Computed values

[DFT (r2SCAN)] Si-substituted ZnO (P63mc, Zn-site dopant fraction 2.08%, dopant density 8.8×10²⁰ cm⁻³), periodic array of neutral dopants, at the undoped r2SCAN lattice, no spin-orbit coupling (remark: the same calculation in HSE06 missed its lab check): calculated Δ(EC − EV) of the pristine host with the same density n of jellium-compensated electrons = -0.037 eV, optical band gap widening (undoped host, same electron concentration, jellium background) = 1.621 eV, optical effective mass m*_opt of the dopant-free host with as many extra electrons and a uniform neutralizing background = 0.522 m0, unscreened plasma frequency of the undoped host with the same number of electrons in a jellium background = 2.16 eV
[HSE06 on r2SCAN geometries] Sb-substituted SiGe (F-43m, 3.7% Sb occupancy on the Si site, 8.7×10²⁰ cm⁻³), ordered alloy, periodic array of neutral dopants, at the undoped r2SCAN lattice, no spin-orbit coupling (remark: this method missed its lab check): calculated Δ(EC − EV) of the pristine host with the same density n of jellium-compensated electrons = -0.036 eV, optical effective mass m*_opt of the dopant-free host with as many extra electrons and a uniform neutralizing background = 0.361 m0, unscreened plasma frequency of the undoped host with the same number of electrons in a jellium background = 1.82 eV
[HSE06 on r2SCAN geometries] SnO2 (P42/mnm) with Cl on 3.12% of the O sites (1.7×10²¹ cm⁻³), periodic array of neutral dopants, at the undoped r2SCAN lattice, site symmetry mm2, no spin-orbit coupling (remark: this method missed its lab check; another form is close in energy, and other methods may prefer it): calculated Δ(EC − EV) of the pristine host with the same density n of jellium-compensated electrons = -0.156 eV, optical band gap widening (undoped host, same electron concentration, jellium background) = 1.752 eV, optical effective mass m*_opt of the dopant-free host with as many extra electrons and a uniform neutralizing background = 0.418 m0, unscreened plasma frequency of the undoped host with the same number of electrons in a jellium background = 2.38 eV
[TASK on r2SCAN geometries] thallium-doped germanium (Fd-3m) with a substitutional dopant concentration of 3.4×10²⁰ cm⁻³ (0.781 at.%), periodic array of neutral dopants, at the undoped r2SCAN lattice, no spin-orbit coupling, conduction band edge taken at L (remark: the same calculation in HSE06 missed its lab check; the band edge that is followed isn't the host's outermost in this method): calculated change in Eg on adding as many holes to the undoped host in jellium = 0.004 eV
[LAK on r2SCAN geometries] ZnO (P63mc) with Hf on 2.78% of the Zn sites (1.2×10²¹ cm⁻³), periodic array of neutral dopants, at the undoped r2SCAN lattice, no spin-orbit coupling (remark: the same calculation in HSE06 missed its lab check): calculated Δ(EC − EV) of the pristine host with the same density n of jellium-compensated electrons = -0.022 eV, optical band gap widening (undoped host, same electron concentration, jellium background) = 1.842 eV, optical effective mass m*_opt of the dopant-free host with as many extra electrons and a uniform neutralizing background = 0.561 m0, unscreened plasma frequency of the undoped host with the same number of electrons in a jellium background = 2.41 eV
[LAK on r2SCAN geometries] indium-doped germanium (Fd-3m) with a substitutional dopant concentration of 8.1×10²⁰ cm⁻³ (1.85 at.%), periodic array of neutral dopants, at the undoped r2SCAN lattice, no spin-orbit coupling, conduction band edge taken at L (remark: the same calculation in HSE06 missed its lab check): calculated change in Eg on adding as many holes to the undoped host in jellium = 0.004 eV, optical band gap widening (undoped host, same hole concentration, jellium background) = 0.663 eV, optical mass m_opt with the acceptors replaced by host atoms and jellium at the same hole count = 0.304 m0, unscreened plasma frequency ħω_p (undoped host, same hole density, compensating jellium) = 1.92 eV
[r2SCAN on r2SCAN+rVV10 geometries] 2H-WSe2 (P63/mmc) with Nb on 12.5% of the W sites (2.0×10²¹ cm⁻³), bulk layered crystal, periodic array of neutral dopants, at the undoped r2SCAN+rVV10 lattice, no spin-orbit coupling (remark: the same calculation in HSE06 missed its lab check): calculated change in Eg on adding as many holes to the undoped host in jellium = 0.015 eV
[LAK on r2SCAN+rVV10 geometries] As-doped 2H-WS2 (P63/mmc, 6.25% of S sites substituted, 2.3×10²¹ cm⁻³), bulk layered crystal, periodic array of neutral dopants, at the undoped r2SCAN+rVV10 lattice, no spin-orbit coupling (remark: the same calculation in HSE06 missed its lab check): calculated change in Eg on adding as many holes to the undoped host in jellium = 0.006 eV, optical mass m_opt with the acceptors replaced by host atoms and jellium at the same hole count = 0.857 m0, unscreened plasma frequency ħω_p (undoped host, same hole density, compensating jellium) = 1.92 eV
[HSE06 on r2SCAN geometries] 3C-SiC (F-43m) with Te on 3.7% of the Si sites (1.8×10²¹ cm⁻³), periodic array of neutral dopants, at the undoped r2SCAN lattice, site symmetry -43m, no spin-orbit coupling (remark: this method missed its lab check; another form is close in energy, and other methods may prefer it): calculated Δ(EC − EV) of the pristine host with the same density n of jellium-compensated electrons = -0.120 eV, optical effective mass m*_opt of the dopant-free host with as many extra electrons and a uniform neutralizing background = 0.402 m0, unscreened plasma frequency of the undoped host with the same number of electrons in a jellium background = 3.51 eV
[TASK on r2SCAN+rVV10 geometries] V-substituted 2H-MoSe2 (P63/mmc, 3.12% of Mo replaced, N_V = 5.0×10²⁰ cm⁻³), bulk layered crystal, periodic array of neutral dopants, at the undoped r2SCAN+rVV10 lattice, no spin-orbit coupling (remark: the same calculation in HSE06 missed its lab check): calculated change in Eg on adding as many holes to the undoped host in jellium = 0.005 eV
[TASK on r2SCAN geometries] Se-substituted InP (F-43m, 3.12% Se occupancy on the P site, 6.1×10²⁰ cm⁻³), periodic array of neutral dopants, at the undoped r2SCAN+rVV10 lattice, no spin-orbit coupling (remark: the same calculation in HSE06 missed its lab check): calculated Δ(EC − EV) of the pristine host with the same density n of jellium-compensated electrons = -0.022 eV
[TASK on r2SCAN geometries] Ge:Te (Fd-3m, 3.12 at.% substitutional, N_Te = 1.4×10²¹ cm⁻³), periodic array of neutral dopants, at the undoped r2SCAN lattice, no spin-orbit coupling, conduction band edge taken at L (remark: the same calculation in HSE06 missed its lab check; the band edge that is followed isn't the host's outermost in this method): calculated Δ(EC − EV) of the pristine host with the same density n of jellium-compensated electrons = -0.046 eV